Crystal, Space group, Case, Theory, Remark, Result
hydroxyl-covered (0001) face of alpha-Al₂O₃ bearing 15.3 bridged OH groups per square nanometre, -, "Ta atom (in a molecule with no bond to the surface; bonded to 5 N) of intact adsorbed Ta(NMe2)5, coverage 0.73 per nm²", r2SCAN on r2SCAN+rVV10 geometries, -, "initial-state Bader charge of Ta (no core hole) 2.55 e; QTAIM charge of Ta in the presence of the core hole, including the hole's charge 2.25 e; ΔN_Bader of the adsorbate (core-hole state minus ground state, overestimates charge transfer) 0.05"
zinc blende Si₀.₅Ge₀.₅, "F4̄3m, no. 216", "substitutional Sb impurity at the Si site paired with O at an interstitial site, an ordered alloy, charge -1, atom: Ge with 3 Si at 2.37 to 2.39 Å, 1 Sb at 2.63 Å and 1 O at 2.93 Å, 2.6 Å from the defect", r2SCAN ΔSCF, such values missed their lab check; one k-point can split like atoms by about 0.3 eV, Ge 2p core-level shift relative to the perfect crystal -0.20 eV; initial-state Ge 2p binding-energy shift with respect to the pristine crystal -0.15 eV; final-state relaxation contribution to the Ge 2p BE shift from the perfect-lattice value -0.05 eV
β-Si₃N₄ (0001) facet functionalized with NH₂ at 6.0/nm² and NH at 6.0/nm², -, "C atom (in C6H18N3Zr; bonded to 3 H and N; one of 6 alike) of the adsorbed product of the step N-H* + Zr(NMe2)4 → N-Zr(NMe2)3* + HNMe2, coverage 0.67 per nm²", r2SCAN ΔSCF on r2SCAN+rVV10 geometries, not checked against measurements; the product may have lower forms, "C 1s BE shift relative to the average over 8 C atoms with 3 H and one N neighbor in free Zr(NMe2)4 molecules -1.72 eV; initial-state part of the C 1s shift (relative to C bonded to 3 H and N in gaseous Zr(NMe2)4, a mean over 8 such atoms) -0.88 eV; final-state effect on the C 1s BE shift relative to C bonded to 3 H and N in gaseous Zr(NMe2)4, an average over 8 such atoms -0.84 eV"
amorphous In-Ga oxide (In:Ga = 2:1), -, "O atom (bonded to 3 In; 3.08 Å from the defect) at an O vacancy with one H 4.4 Å away (charge +1; as H on metal; the missing O was bonded to 1 In and 2 Ga; the metals nearest to the vacant site are Ga at 2.1 Å, Ga at 2.5 Å, In at 2.7 Å, In at 3.1 Å and Ga at 3.2 Å)", HSE06 on r2SCAN geometries, such values missed their lab check; a learned potential made the glass, C_Q(¹⁷O) -2.44 MHz